{"formula": "EuAg2SiSe4", "sg": "#23", "xc": "r2SCAN+rVV10", "total magnetic moment per atom [Bohr magnetons per atom]": 0.00}
{"formula": "Heusler Co2HfSn", "sg": "Fm-3m", "xc": "r2SCAN", "net magnetization [T]": 0.39, "degree of spin polarisation at the Fermi energy [%]": 100, "observed": "saturation moment per atom 0.388 μB (at 4.2 or 5 K)"}